First-principles data

PBEsol+D3(BJ) run on Al2GaP3 (space group C2221) finished: average volume per atom = 19.9 Å^3/atom
DFT (PBEsol) run on Ba2O6SnZr (space group P4/mmm) finished: average volume per atom = 14.3 Å^3/atom
DFT (r2SCAN) run on CuRu5 (space group P-62m) finished: average volume per atom = 13.2 Å^3/atom
DFT (r2SCAN) run on Al4C2Fe3MnY2 (space group Fmmm) finished: average volume per atom = 13.7 Å^3/atom
PET-OMAD-S (machine-learned potential) run on Al4BP5 (space group R3m) finished: average volume per atom = 18.7 Å^3/atom
DFT (r2SCAN) run on Ca2SSe3TeZn3 (space group Cm) finished: average volume per atom = 25.6 Å^3/atom
SevenNet-0 (machine-learned potential) run on GeO4Ti (space group Cc), +1% (100) biaxial strain finished: average volume per atom = 21.9 Å^3/atom
hybrid DFT (HSE06) run on Nb5Ru (space group P4/mmm) finished: average volume per atom = 17.0 Å^3/atom
HISS run on RbCdIrBrCl5 (space group P1) finished: average volume per atom = 30.6 Å^3/atom
rev-vdW-DF2 run on scandium(III) selenide (space group Pnma) finished: average volume per atom = 21.2 Å^3/atom
MS-PBEl run on AlGaSe4Sr (space group P4/nbm) finished: average volume per atom = 28.0 Å^3/atom
DFT (r2SCAN) run on NiPtY2 (space group P4/mmm) finished: average volume per atom = 20.2 Å^3/atom